[rev-vdW-DF2//r²SCAN+rVV10] bare Ru(0001) surface, reaction [C4H9S]* + HfCp2Me2 → Me* + [C4H9S]Hf(C5H5)2Me (HfCp2Me2 = bis(cyclopentadienyl)dimethylhafnium) at a full inhibitor layer of butanethiol (bound by BuSH → C4H9S* + ½ H2; 5.7 per nm²), less one molecule per cell,, simulation cell cross-section 1.57 nm² (remark: not checked against measurements; a higher saddle may lie on the way; from a constrained structure, not a true saddle): transition-state level, with the zero of energy at the separated reactants = 2.62 eV, energy barrier with respect to the adsorbed state = 3.23 eV
[transition-state theory on r²SCAN+rVV10] bare W(110) surface, reaction MoCl5 → MoCl4* + Cl* at a full inhibitor layer of pinacolborane (bound by HBpin → BC6H12O2* + ½ H2; 2.7 per nm²), lateral cell area 1.48 nm², under 10 Pa of gas (remark: not checked against measurements; each molecule is taken to wait as the bound ion; from a constrained structure, not a true saddle; the inhibitors move aside, over an unknown barrier; the rate leaves out the wait in a deeper state, so may be far too fast; the top may be a constrained point on the way into the layer; with estimated vibrations): log10(k_rev/s⁻¹) at 400 °C = -7.4, lg of the reactive collision probability at the surface at 400 °C = 0.0
[optB88-vdW//r²SCAN+rVV10] TiN(100) (clean surface), reaction [C6H5S]* + Mo(CO)6 → [C6H5S]Mo(CO)5* + CO at a full inhibitor layer of benzenethiol (bound by PhSH → C6H5S* + ½ H2; 2.8 per nm²), simulation cell cross-section 1.78 nm² (remark: not checked against measurements; an unconfirmed saddle; its electronic state is in doubt): energy barrier with respect to the adsorbed state = 1.13 eV
[rev-vdW-DF2//r²SCAN+rVV10] amorphous HfO2 with 6.7 OH per nm², carrying the product of O-H* + RuCpEt(CO)2 → O-RuEt(CO)2* + CpH, reaction RuEt(CO)2* + H2 → RuH(CO)2* + C2H6, 1.19 nm² cell (remark: not checked against measurements; one patch of a glass that a learned potential made; the precursor's own reaction is doubtful): transition-state level, with the zero of energy at the separated reactants = 0.50 eV, largest barrier from any local minimum along the path = 0.25 eV, reaction energy from the separated reactants to the adsorbed products = -0.54 eV, E(separated products) − E(separated reactants) = -0.62 eV
[transition-state theory on optB88-vdW//r²SCAN+rVV10] bare Cu(111) surface, reaction [C4H9N]H* + RuO4 → [C4H9N]ORuO2(OH)* at a full inhibitor layer of butylamine (bound by BuNH2 → C4H10N* + ½ H2; 6.1 per nm²), lateral cell area 1.48 nm², under 10 Pa of gas (remark: not checked against measurements; an unconfirmed saddle; the adsorbed precursor is ionized, so this holds only at about one per cell; with estimated vibrations): log k (base 10, k in s⁻¹) for the surface reaction from the adsorbed state at 250 °C = 0.0
[r²SCAN+rVV10] dried amorphous SiO2, with strained, exposed Si and 1.4 free OH per nm², reaction Mo(PhEt)2 → Mo(PhEt)* + PhEt (with further changes of bonds; Mo(PhEt)2 = bis(ethylbenzene)molybdenum), 1.45 nm² cell (remark: not checked against measurements; one patch of a glass that a learned potential made; the slab has a lower form): ΔE, separated reactants → separated products, annealed surface = -0.18 eV
[transition-state theory on optB88-vdW//r²SCAN+rVV10] bare Mo(110) surface, reaction Mo(MeCp)(CO)2(NO) → O* + C8H7MoNO2* (Mo(MeCp)(CO)2(NO) = dicarbonyl(methylcyclopentadienyl)(nitrosyl)molybdenum) at a full inhibitor layer of aniline (bound by aniline → C6H6N* + ½ H2; 2.6 per nm²), less one molecule per cell,, lateral cell area 1.54 nm², under 10 Pa of gas (remark: not checked against measurements; with estimated vibrations): Arrhenius activation energy for reaction from the adsorbed state (250 °C) = 0.06 eV, log k (base 10, k in s⁻¹) for the surface reaction from the adsorbed state at 250 °C = 12.5, log10(k_rev/s⁻¹) at 250 °C = -18.9, lg of the reactive collision probability at the surface at 250 °C = 0.0
[r²SCAN+rVV10] bare TaN(100) (cubic, distorted), reaction [C5H4N]* + MoCl5 → Cl* + [C5H4N]MoCl4* at a full inhibitor layer of pyridine (bound by pyridine → C5H4N* + ½ H2; 5.2 per nm²), simulation cell cross-section 1.54 nm² (remark: not checked against measurements; a structure isn't fully relaxed; from a constrained structure, not a true saddle; the adsorbed precursor is ionized, so this holds only at about one per cell; the ideal slab's distortion is peculiar to this cell; the reference layer relaxed to a lower form): energy barrier with respect to the adsorbed state = 4.95 eV